Computed values

With PET-OMAD-S (machine-learned potential), we obtain for Pt8AgPd3Ge4 (space group Cm, No. 8) an incompressibility of 184 GPa. Calculations on BaLaAs (space group Fmmm, No. 69) with DFT-PBEsol (remark: doubtful: it relaxed to a cell whose proportions differ from the given one's by over 8%) yield an incompressibility of 38 GPa. With PET-MAD-S 1.6 (machine-learned potential), we obtain for BaTa2Se3S3 (space group Cm, No. 8) an incompressibility of 39 GPa. With PET-OMat-S (machine-learned potential), we obtain for Cr6Rh5Pt (space group Immm, No. 71) an incompressibility of 103 GPa. With Stillinger-Weber (force field), we obtain for ordered CdS0.5Se0.25Te0.25 (space group Amm2, No. 38) an incompressibility of 54 GPa. Calculations on Rb2AgCoCl6 (space group P-3m1, No. 164) with WC yield an incompressibility of 13 GPa. Calculations on Mn5Te4 (space group I4/m, No. 87) with MACE-MPA-0 (machine-learned potential) yield an incompressibility of 31 GPa. With PET-OMat-S (machine-learned potential), we obtain for V2Pd5 (space group C2/c, No. 15) an incompressibility of 165 GPa. Calculations on Ni2AuAgSn4 (space group C2/m, No. 12) with DFT-r2SCAN yield an incompressibility of 100 GPa. With DFT-r2SCAN, we obtain for SrAu2SnS4 (space group I222) an incompressibility of 27 GPa. With SevenNet-0 (machine-learned potential), we obtain for Ba2MnCrP4O14 (space group P1) an incompressibility of 47 GPa. Calculations on Ac2SiBr2 (space group P-3m1, No. 164) with rVV10 yield an incompressibility of 28 GPa. With PET-OMat-S (machine-learned potential), we obtain for Hf4AuS8 (space group F-43m) an incompressibility of 66 GPa. With PET-OMat-S (machine-learned potential), we obtain for AgSn4Sb5 (space group I4/mmm, No. 139) an incompressibility of 53 GPa. Calculations on ordered LaCu4Al0.5In0.5 (space group Immm, No. 71) with SevenNet-0 (machine-learned potential) yield an incompressibility of 91 GPa. Calculations on Ti6C2N (space group P4_2/mnm, No. 136) with DFT-PBEsol yield an incompressibility of 204 GPa. Calculations on Ni2AgCuAl6 (space group P3m1) with DFT-PBEsol yield an incompressibility of 124 GPa. Calculations on H6Cd2SeSBr6 (space group P1, No. 1) with MACE-MPA-0+D3(BJ) (machine-learned potential) yield an incompressibility of 13 GPa. Calculations on YSi2TaO8 (space group I-4m2, No. 119) with DFT-PBEsol yield an incompressibility of 216 GPa. Calculations on Cr2Co (space group I4/mmm) with MACE-MPA-0 (machine-learned potential) yield an incompressibility of 183 GPa. Calculations on ordered MgAl0.5Ga1.5O4 (space group R-3m, No. 166) with SG4 yield an incompressibility of 180 GPa. With DFT-PBEsol, we obtain for Ti2W5 (space group R-3m, No. 166) an incompressibility of 254 GPa. With PET-OMAD-S (machine-learned potential), we obtain for Pt3B2 (space group R-3c, No. 167) an incompressibility of 256 GPa. Calculations on Sc2Hf2Pd9Pt3 (space group I4/mmm, No. 139) with MACE-MPA-0 (machine-learned potential) yield an incompressibility of 185 GPa.